Calculated properties

| formula | symmetry | functional | remark | result |
|---|---|---|---|---|
| Zn3ScAlS6 | R3m | GAM | doubtful: the gap is so narrow that the bands may be inverted | hole mass (harmonic mean over directions) 0.863 m_e |
| RbAuTeSe$_2$ | C2/c, #15 | DFT-PBEsol | - | hole mass (harmonic mean over directions) 0.528 m_e; shear modulus (Hill average) 8.39 GPa; Young's modulus (Hill average) 21.98 GPa; highest zone-centre vibration of the computed cell 228.3 cm⁻¹; Poisson's ratio (Hill average) 0.309; longitudinal speed of sound in a polycrystal 2.204 km/s |
| sodium potassium bromide (NaK$_3$Br$_4$) | Cmmm, #65 | DFT-PBEsol | - | hole mass (harmonic mean over directions) 1.192 m_e; shear modulus (Hill average) 8.73 GPa; Young's modulus (Hill average) 22.29 GPa; highest zone-centre vibration of the computed cell 154.0 cm⁻¹; Poisson's ratio (Hill average) 0.276; longitudinal speed of sound in a polycrystal 3.117 km/s |
| Al4BP5 | I-4m2 | DFT-r2SCAN | - | hole mass (harmonic mean over directions) 0.370 m_e |
| ZnTlAlS$_3$Te | P1, #1 | DFT-r2SCAN | doubtful | hole mass (harmonic mean over directions) 0.342 m_e |
| LiScSnPbO$_6$ | R3, #146 | DFT-PBEsol | doubtful | hole mass (harmonic mean over directions) 2.339 m_e |
| Zr$_5$SiN$_8$ | R$\bar{3}$m, #166 | GLLB-SC | - | hole mass (harmonic mean over directions) 0.747 m_e |
| indium gallium aluminum phosphide (In$_2$GaAl$_2$P$_5$) | I$\bar{4}$m2, #119 | DFT-r2SCAN | - | hole mass (harmonic mean over directions) 0.279 m_e; shear modulus (Hill average) 44.58 GPa; Young's modulus (Hill average) 112.8 GPa; elastic constant C11 149.2 GPa; elastic constant C12 31.62 GPa |
| calcium strontium bromide (CaSr$_2$Br$_6$) | R$\bar{3}$m, #166 | DFT (LDA) | - | hole mass (harmonic mean over directions) 0.813 m_e |
| SrPbMgO$_2$ICl | Cm, #8 | optB88-vdW | - | hole mass (harmonic mean over directions) 1.130 m_e |
| CdTlAsSe | R3m, #160 | MVS | - | hole mass (harmonic mean over directions) 0.125 m_e |
| LiZnBO$_3$ | P$\bar{1}$, #2 | DFT-r2SCAN | doubtful | hole mass (harmonic mean over directions) 2.645 m_e |
| GaTaO$_4$ (gallium tantalate) | F$\bar{4}$3m, #216 | DFT-HSE06 | doubtful | hole mass (harmonic mean over directions) 3.426 m_e |
| cesium rubidium thallium chloride (CsRb$_2$TlCl$_6$) | R3, #146 | DFT-HSE06 | doubtful | hole mass (harmonic mean over directions) 2.669 m_e |
| SnZrGe$_2$O$_7$ | C2, #5 | LAK | doubtful | hole mass (harmonic mean over directions) 2.117 m_e |
| InAl$_4$Sb$_3$As$_2$ | I$\bar{4}$m2, #119 | DFT-r2SCAN | - | hole mass (harmonic mean over directions) 0.198 m_e |
| sodium zinc phosphide (NaZnP) | P$\bar{6}$m2, #187 | DFT-PBEsol | - | hole mass (harmonic mean over directions) 0.257 m_e; shear modulus (Hill average) 22.99 GPa; Young's modulus (Hill average) 59.09 GPa; elastic constant C11 151.3 GPa; elastic constant C12 54.01 GPa |
| Al$_7$P$_2$As$_3$Sb$_2$ | R3m, #160 | DFT-PBEsol | - | hole mass (harmonic mean over directions) 0.272 m_e; shear modulus (Hill average) 36.95 GPa; Young's modulus (Hill average) 93.94 GPa; elastic constant C11 123.9 GPa; elastic constant C12 42.87 GPa |
| strontium cadmium selenide (SrCd$_5$Se$_6$) | C2/m, #12 | DFT-PBEsol | doubtful | hole mass (harmonic mean over directions) 0.415 m_e |
| scandium indium gallium nitride (Sc$_6$InGaN$_8$) | R3m, #160 | DFT-r2SCAN | - | hole mass (harmonic mean over directions) 0.694 m_e |
| silver calcium lead chloride (Ag$_2$CaPbCl$_6$) | R3, #146 | vdW-DF3-opt1 | doubtful | hole mass (harmonic mean over directions) 1.385 m_e |
| Ca$_5$MgSSe$_5$ | Cm, #8 | DFT-r2SCAN | - | hole mass (harmonic mean over directions) 0.447 m_e; highest zone-centre vibration of the computed cell 270.2 cm⁻¹; energy of mixing from Mg6SSe5 and Ca6SSe5 in the C2/m structure 20.29 meV/atom |
| strontium lead telluride (SrPb$_2$Te$_3$) | P$\bar{3}$m1, #164 | DFT-PBEsol | - | hole mass (harmonic mean over directions) 0.232 m_e; shear modulus (Hill average) 23.43 GPa; Young's modulus (Hill average) 59.14 GPa; elastic constant C11 70.68 GPa; elastic constant C12 19.59 GPa |
| indium gallium aluminum oxide (InGa$_2$AlO$_6$) | R$\bar{3}$, #148 | MS-B86bl | doubtful: the cell isn't fully relaxed | hole mass (harmonic mean over directions) 1.922 m_e |